{"compound": "monoclinic C5H10N2Te2", "space_group": "C2/c, no. 15", "system": "6 GPa", "method": "r2SCAN+rVV10", "harmonic mean of the directional hole effective masses [m0]": 0.709}
{"compound": "orthorhombic HMnOI", "space_group": "Cmc2_1, no. 36", "method": "DFT (r2SCAN)", "harmonic mean of the directional hole effective masses [m0]": 0.551, "maximum spin magnetic moment on a single atom [μ_B]": 4.524}
{"compound": "cubic HfNbF6", "space_group": "Fm-3m, no. 225", "system": "biaxially strained by +1% in the (111) plane", "method": "DFT-PBEsol", "computed bandgap [eV]": 0.00}
{"compound": "BaCdAsF", "space_group": "P4/nmm", "method": "DFT (r2SCAN)", "computed minimum direct energy gap [eV]": 1.314}
{"compound": "monoclinic Ba2Cd4Si3GeO14", "space_group": "Pm, no. 6", "system": "at the lattice parameters of Ba2Zn4Si3GeO14", "method": "DFT (r2SCAN)", "average nearest-neighbor distance [Å]": 1.803, "average nearest-neighbor distance at the 4-coordinate Cd site [Å]": 2.201}
{"compound": "rhombohedral Ir3Co4", "space_group": "R3m, no. 160", "system": "+1% axial strain in the [1-100] direction", "method": "HSEsol", "magnetic moment per atom [μB per atom]": 1.24}
{"compound": "tetragonal Mn2In3", "space_group": "P4/m, no. 83", "method": "DFT-PBEsol", "remark": "not the ground state", "magnetic moment per atom [μB per atom]": 1.21}
{"compound": "cubic germane", "space_group": "I-43m, no. 217", "system": "1 GPa", "method": "DFT (LDA)", "harmonic mean of the directional hole effective masses [m0]": 0.691}
{"compound": "tetragonal SmFe2C2", "space_group": "I4/mmm, no. 139", "method": "DFT (r2SCAN)", "remark": "doubtful", "computed bandgap [eV]": 0.00}
{"compound": "monoclinic CdZn3O4", "space_group": "Cm, no. 8", "system": "at the lattice parameters of MgZn3O4", "method": "DFT-PBEsol", "electron effective mass m* [m0]": 0.09}
{"compound": "rhombohedral TiAlO3", "space_group": "R3m, no. 160", "method": "hybrid DFT (HSE06)", "magnetic moment per atom [μB per atom]": 0.20}
{"compound": "monoclinic LaRuGeSi", "space_group": "P2_1/m, no. 11", "method": "vdW-DF3-opt1", "N(E) within ~0.2 eV of E_F [states/eV per atom]": 0.407}
{"compound": "UNi2Al3", "space_group": "P6/mmm", "method": "PBEsol+SOC", "remark": "not the ground state; doubtful", "magnetic moment per atom [μB per atom]": 0.17}
{"compound": "Ta2Al3Ti2", "space_group": "R-3m", "method": "rVV10", "formation enthalpy [eV atom⁻¹]": -0.07}
{"compound": "tetragonal Rh3Mg2In", "space_group": "P4/mmm, no. 123", "method": "DFT-PBEsol", "formation enthalpy [eV atom⁻¹]": -0.44}
{"compound": "CuAsSe4", "space_group": "C2/m", "method": "r2SCAN+D3(BJ)", "average distance from the Se site to its first coordination shell [Å]": 2.564}